Calculated properties

## wurtzite AlN (P63mc), interstitial O, charge +1, 1 unpaired electron
r2SCAN + T-matrix results
remark: not checked against measurements; the defect's scattering is probably a little low; a charged defect's resonance can depend on the cell's size; leaves out scattering by the defect's spin or reorientation
f_res,min from the phonon scattering phase shifts, sharp or broad resonance: 5.7 THz

## zinc-blende SiC, In substituting for C, charge +1, 2 unpaired electrons
r2SCAN + T-matrix results
remark: not checked against measurements; the defect's scattering is probably a little low; a charged defect's resonance can depend on the cell's size; leaves out scattering by the defect's spin or reorientation; rough, as its electronic state depends on the k-points
f_res,min from the phonon scattering phase shifts, sharp or broad resonance: 2.9 THz